Computed values

## amorphous Ga-Zn-O with Ga:Zn = 1:1, O atom (bonded to 1 Ga and 3 Zn; to 1 Ga and 2 Zn without the defect; 3.92 Å from the defect) at interstitial H (charge -1; as a hydroxyl; nearest metals Zn at 2.5 Å, Ga at 2.6 Å, Zn at 2.6 Å, Zn at 2.6 Å and Zn at 2.6 Å)
LAK on r2SCAN geometries results
remark: such values missed their lab check; a learned potential made the glass; it may ionize in a larger cell; metals trap two of the electrons, and in HSE06 such forms are almost never as stable as charge +1; includes a lasting rearrangement of the glass
¹⁷O quadrupole coupling constant (C_Q): -4.07 MHz